First-principles data

Calculations on an O atom (bonded to 3 Ga at 1.84 to 1.91 Å) in a-Ga₂O₃ (defect-free, quenched sample 7) with HSE06 on r2SCAN geometries (remark: such values missed their lab check; a learned potential made the glass) yield a ¹⁷O quadrupolar coupling constant C_Q of 5.45 MHz.
Calculations on an O atom (bonded to 3 In and 1 Ga; 3.14 Å from the defect) at two interstitial H from a split H2 (charge 0; as one H on metal and a hydroxyl; the metals nearest to either H are In at 1.8 Å, Ga at 2.6 Å, In at 2.7 Å, In at 2.7 Å and In at 2.8 Å) in amorphous In-Ga oxide (In:Ga = 2:1) with HSE06 on r2SCAN geometries (remark: such values missed their lab check; a learned potential made the glass) yield a ¹⁷O quadrupolar coupling constant C_Q of -2.17 MHz.
Calculations on an O atom (bonded to 4 Zn at 1.92 to 2.02 Å) in amorphous In-Zn oxide (In:Zn = 1:5) (defect-free, quenched sample 5) with r2SCAN (remark: such values missed their lab check; a learned potential made the glass) yield a ¹⁷O quadrupolar coupling constant C_Q of 1.53 MHz and an asymmetry parameter η of the electric field gradient tensor of 0.20.
Calculations on an O atom (neighbours Ga at 1.92 Å (which has 5 O), In at 2.05 Å (6 O), In at 2.08 Å (6 O); H at 2.19 Å; 2.19 Å from the defect) at interstitial H (charge -1; as H on metal; nearest metals Ga at 1.5 Å, In at 2.3 Å, Ga at 2.3 Å, Ga at 3.5 Å and Ga at 3.5 Å) in amorphous ternary oxide containing indium and gallium in a mole ratio of 1 to 5 with LAK on r2SCAN geometries (remark: such values missed their lab check; a learned potential made the glass; usually not the lowest form at this charge; includes a lasting rearrangement of the glass) yield a ¹⁷O quadrupolar coupling constant C_Q of 4.83 MHz and an asymmetry parameter η of the electric field gradient tensor of 0.44.
Calculations on an O atom (bonded to 1 In and 2 Ga; to 1 In and 3 Ga without the defect; 3.16 Å from the defect) at an O vacancy holding two H (charge +2; as one H on metal and a hydroxyl; the missing O was bonded to 2 Ga; nearest metals Ga at 1.8 Å, Ga at 2.0 Å, Ga at 2.7 Å, In at 3.3 Å and In at 3.5 Å) in amorphous ternary oxide containing indium and gallium in a mole ratio of 1 to 2 with LAK on r2SCAN geometries (remark: such values missed their lab check; a learned potential made the glass) yield a ¹⁷O quadrupolar coupling constant C_Q of 3.50 MHz.
With r2SCAN, we obtain for an O atom (bonded to 2 In and 1 Ga; 2.10 Å from the defect) at interstitial H (charge -1; as a hydroxyl; nearest metals Ga at 2.5 Å, Ga at 2.5 Å, Ga at 2.8 Å, In at 2.8 Å and In at 3.0 Å) in amorphous In-Ga-Zn oxide (In:Ga:Zn = 1:2:1) (remark: such values missed their lab check; a learned potential made the glass; it may ionize in a larger cell; metals trap two of the electrons, and in HSE06 such forms are almost never as stable as charge +1; includes a lasting rearrangement of the glass; the sign means little, as η is near 1) a ¹⁷O quadrupolar coupling constant C_Q of 4.94 MHz and an asymmetry parameter η of the electric field gradient tensor of 0.98.
Calculations on an O atom (bonded to 3 In and 1 Zn; 2.54 Å from the defect) at an O vacancy holding two H (charge +2; as one H on metal and a hydroxyl; the missing O was bonded to 3 In and 1 Zn; nearest metals Zn at 1.8 Å, In at 2.2 Å, In at 2.3 Å, In at 2.8 Å and In at 3.0 Å) in amorphous ternary oxide containing indium and zinc in a mole ratio of 1 to 1 with r2SCAN (remark: such values missed their lab check; a learned potential made the glass; the sign means little, as η is near 1) yield a ¹⁷O quadrupolar coupling constant C_Q of -1.68 MHz and an asymmetry parameter η of the electric field gradient tensor of 0.96.
With r2SCAN, we obtain for an O atom (bonded to 3 Ga; 2.46 Å from the defect) at an O vacancy holding two H (charge 0; as two H on metals; the missing O was bonded to 1 In and 2 Ga; nearest metals In at 1.9 Å, Ga at 2.0 Å, Ga at 2.5 Å, Ga at 3.2 Å and Ga at 3.6 Å) in amorphous 2:3:1 indium-gallium-zinc oxide (remark: such values missed their lab check; a learned potential made the glass; includes a lasting rearrangement of the glass) a ¹⁷O quadrupolar coupling constant C_Q of 4.97 MHz and an asymmetry parameter η of the electric field gradient tensor of 0.21.
With HSE06 on r2SCAN geometries, we obtain for an O atom (bonded to 2 In and 1 Ga at 1.93 to 2.07 Å) in amorphous ternary oxide containing indium and gallium in a mole ratio of 3 to 1 (defect-free, quenched sample 5) (remark: such values missed their lab check; a learned potential made the glass) a ¹⁷O quadrupolar coupling constant C_Q of 3.90 MHz.
With r2SCAN, we obtain for an O atom (bonded to 2 In and 2 Ga; 3.71 Å from the defect) at an O vacancy holding two H (charge 0; as two H on metals; the missing O was bonded to 2 In and 1 Ga; nearest metals Ga at 2.0 Å, In at 2.0 Å, In at 2.2 Å, Ga at 3.2 Å and Ga at 3.4 Å) in amorphous 3:2:1 indium-gallium-zinc oxide (remark: such values missed their lab check; a learned potential made the glass) a ¹⁷O quadrupolar coupling constant C_Q of -2.07 MHz and an asymmetry parameter η of the electric field gradient tensor of 0.58.
With r2SCAN, we obtain for an O atom (neighbours Ga at 1.85 Å (which has 4 O), Zn at 1.90 Å (4 O), Zn at 1.97 Å (4 O); 3.88 Å from the defect) at interstitial H (charge -1; as H on metal; nearest metals Ga at 1.6 Å, Ga at 2.4 Å, Zn at 3.0 Å, Zn at 3.2 Å and Zn at 3.3 Å) in amorphous ternary oxide containing gallium and zinc in a mole ratio of 1 to 2 (remark: such values missed their lab check; a learned potential made the glass; usually not the lowest form at this charge; includes a lasting rearrangement of the glass) a ¹⁷O quadrupolar coupling constant C_Q of -6.33 MHz and an asymmetry parameter η of the electric field gradient tensor of 0.73.
Calculations on an O atom (bonded to 1 Ga and 3 Zn; 2.71 Å from the defect) at an O vacancy with one H 2.1 Å away (charge -1; as H on metal; the missing O was bonded to 1 Ga and 2 Zn; the metals nearest to the vacant site are Ga at 1.5 Å, Zn at 1.6 Å, Zn at 1.9 Å, Ga at 3.3 Å and Zn at 3.4 Å) in amorphous In-Ga-Zn oxide (In:Ga:Zn = 1:1:4) with LAK on r2SCAN geometries (remark: such values missed their lab check; a learned potential made the glass; it may ionize in a larger cell; metals trap two of the electrons, and in HSE06 such forms are almost never as stable as charge +1) yield a ¹⁷O quadrupolar coupling constant C_Q of 1.90 MHz.
Calculations on an O atom (bonded to 2 Ga and 1 Zn; 3.06 Å from the defect) at an O vacancy holding one H (charge -1; as H on metal; the missing O was bonded to 3 Ga; nearest metals Ga at 1.6 Å, Ga at 1.7 Å, Ga at 2.1 Å, Ga at 3.4 Å and Ga at 3.5 Å) in amorphous 1:4:1 indium-gallium-zinc oxide with HSE06 on r2SCAN geometries (remark: such values missed their lab check; a learned potential made the glass; metals trap two of the electrons, and in HSE06 such forms are almost never as stable as charge +1) yield a ¹⁷O quadrupolar coupling constant C_Q of 6.47 MHz.
Calculations on an O atom (bonded to 1 In and 3 Zn; 2.39 Å from the defect) at an O vacancy holding one H (charge -1; as H on metal; the missing O was bonded to 2 In and 2 Zn; nearest metals In at 1.9 Å, Zn at 2.1 Å, Zn at 2.1 Å, In at 2.2 Å and Zn at 3.5 Å) in amorphous ternary oxide containing indium and zinc in a mole ratio of 1 to 2 with r2SCAN (remark: such values missed their lab check; a learned potential made the glass; it may ionize in a larger cell; metals trap two of the electrons, and in HSE06 such forms are almost never as stable as charge +1) yield a ¹⁷O quadrupolar coupling constant C_Q of -2.26 MHz and an asymmetry parameter η of the electric field gradient tensor of 0.68.
With HSE06 on r2SCAN geometries, we obtain for an O atom (bonded to 3 Ga; 3.74 Å from the defect) at an O vacancy (charge 0; the missing O was bonded to 2 Ga and 1 Zn; nearest metals Ga at 1.6 Å, Zn at 1.8 Å, Ga at 2.3 Å, Ga at 2.5 Å and Zn at 3.4 Å) in amorphous Ga-Zn oxide (Ga:Zn = 2:1) (remark: such values missed their lab check; a learned potential made the glass) a ¹⁷O quadrupolar coupling constant C_Q of 6.05 MHz.
Calculations on an O atom (bonded to 2 In and 2 Zn; to 2 In and 1 Zn without the defect; 3.65 Å from the defect) at an O vacancy with one H 3.7 Å away (charge -1; as H on metal; the missing O was bonded to 4 In; the metals nearest to the vacant site are Ga at 1.7 Å, In at 1.7 Å, In at 1.8 Å, In at 3.2 Å and Zn at 3.6 Å) in amorphous 4:1:1 indium-gallium-zinc oxide with LAK on r2SCAN geometries (remark: such values missed their lab check; a learned potential made the glass; it may ionize in a larger cell; metals trap two of the electrons, and in HSE06 such forms are almost never as stable as charge +1) yield a ¹⁷O quadrupolar coupling constant C_Q of 3.98 MHz.
Calculations on an O atom (bonded to 2 Ga and 1 Zn; 2.79 Å from the defect) at an O vacancy holding one H (charge -1; as H on metal; the missing O was bonded to 2 Ga and 1 Zn; nearest metals Ga at 1.5 Å, Ga at 1.7 Å, Zn at 2.1 Å, Zn at 3.2 Å and Zn at 3.4 Å) in amorphous 1:1:2 indium-gallium-zinc oxide with LAK on r2SCAN geometries (remark: such values missed their lab check; a learned potential made the glass; metals trap two of the electrons, and in HSE06 such forms are almost never as stable as charge +1) yield a ¹⁷O quadrupolar coupling constant C_Q of 4.64 MHz.
With HSE06 on r2SCAN geometries, we obtain for an O atom (bonded to 1 In, 1 Ga and 1 Zn at 1.86 to 2.08 Å) in amorphous 2:1:2 indium-gallium-zinc oxide (defect-free, quenched sample 5) (remark: such values missed their lab check; a learned potential made the glass) a ¹⁷O quadrupolar coupling constant C_Q of 6.03 MHz.
Calculations on an O atom (bonded to 2 Ga and 1 Zn; 3.26 Å from the defect) at interstitial H (charge -1; as H on metal; nearest metals Zn at 1.6 Å, Zn at 1.7 Å, Zn at 2.8 Å, Zn at 3.1 Å and Zn at 3.2 Å) in amorphous ternary oxide containing gallium and zinc in a mole ratio of 1 to 5 with HSE06 on r2SCAN geometries (remark: such values missed their lab check; a learned potential made the glass; usually not the lowest form at this charge; includes a lasting rearrangement of the glass; the sign means little, as η is near 1) yield a ¹⁷O quadrupolar coupling constant C_Q of 4.89 MHz.
Calculations on an O atom (bonded to 3 Ga; 3.35 Å from the defect) at interstitial H (charge +1; as a hydroxyl; nearest metals Ga at 2.4 Å, Zn at 2.5 Å, Ga at 3.0 Å, Ga at 3.1 Å and Ga at 3.2 Å) in amorphous Ga-Zn oxide (Ga:Zn = 5:1) with LAK on r2SCAN geometries (remark: such values missed their lab check; a learned potential made the glass) yield a ¹⁷O quadrupolar coupling constant C_Q of 3.99 MHz.
Calculations on an O atom (of a hydroxyl; neighbours In at 2.08 Å (which has 4 O), In at 2.31 Å (5 O); H at 0.968 Å; 0.97 Å from the defect) at interstitial H (charge -1; as a hydroxyl; nearest metals In at 2.7 Å, In at 2.8 Å, In at 2.9 Å, In at 3.2 Å and In at 3.7 Å) in amorphous In2O3 with HSE06 on r2SCAN geometries (remark: such values missed their lab check; a learned potential made the glass; metals trap two of the electrons, and in HSE06 such forms are almost never as stable as charge +1) yield a ¹⁷O quadrupolar coupling constant C_Q of -6.35 MHz and an asymmetry parameter η of the electric field gradient tensor of 0.62.
Calculations on an O atom (bonded to 4 Zn; 3.61 Å from the defect) at an O vacancy (charge +2; the missing O was bonded to 2 Ga and 1 Zn; nearest metals Ga at 1.4 Å, Zn at 2.2 Å, Ga at 2.5 Å, Zn at 2.7 Å and Zn at 2.8 Å) in amorphous 2:1:3 indium-gallium-zinc oxide with LAK on r2SCAN geometries (remark: such values missed their lab check; a learned potential made the glass; includes a lasting rearrangement of the glass) yield a ¹⁷O quadrupolar coupling constant C_Q of -2.67 MHz.
With r2SCAN, we obtain for an O atom (bonded to 2 In and 2 Zn; 2.84 Å from the defect) at an O vacancy (charge +2; the missing O was bonded to 4 In and 1 Zn; nearest metals In at 2.3 Å, In at 2.3 Å, Zn at 2.4 Å, In at 2.4 Å and In at 2.5 Å) in amorphous ternary oxide containing indium and zinc in a mole ratio of 2 to 1 (remark: such values missed their lab check; a learned potential made the glass) a ¹⁷O quadrupolar coupling constant C_Q of 1.85 MHz and an asymmetry parameter η of the electric field gradient tensor of 0.65.
With HSE06 on r2SCAN geometries, we obtain for an O atom (bonded to 2 Ga and 1 Zn at 1.84 to 2.03 Å) in amorphous ternary oxide containing gallium and zinc in a mole ratio of 1 to 1 (defect-free, quenched sample 4) (remark: such values missed their lab check; a learned potential made the glass) a ¹⁷O quadrupolar coupling constant C_Q of 3.83 MHz.